Calculated properties

- ordered Mg0.75Zn0.25O [C2/c, no. 15]: rigid-ion Morse (force field) ΔE relative to the C2/m ordered structure (42% unlike pairs) -0.011 meV/atom
- ordered Sc0.75In0.25N [Cmmm, no. 65]: PBEsol ΔE relative to the C2/m ordered structure (42% unlike pairs) 3.059 meV/atom